Cd on Ga's site next to F on N's site in wurtzite GaN (space group P63mc) was studied in r2SCAN meta-GGA, where its lowest energy found relative to the nearest pair (charge +1, 3.23 Å apart) equals 0.69 eV, its lowest energy found relative to the nearest pair (charge +1, 3.73 Å apart) equals 0.86 eV, its lowest energy found relative to the nearest pair (charge +1, 3.74 Å apart) equals 0.89 eV and its lowest energy found relative to the nearest pair (charge +1, 4.54 Å apart) equals 0.85 eV.